DFT results

MnFeN2 in R3m was studied in r²SCAN, where its ħω_p equals 2.75 eV, its root-mean-square Fermi velocity equals 2.85 ×10⁵ m/s and its product of electrical resistivity ρ and carrier mean free path λ equals 19.8 ×10⁻¹⁶ Ω m². Within r²SCAN, rhombohedral Rh3Mg2Sb2 in R3m, no. 160 is found to have a rigidity modulus of 68.4 GPa, a Young modulus of 175 GPa, a Poisson's ratio σ of 0.28, a ρ_calc of 8.23 g/cm3, a modulus of hydrostatic compression of 132 GPa and a universal elastic anisotropy index of 0.02.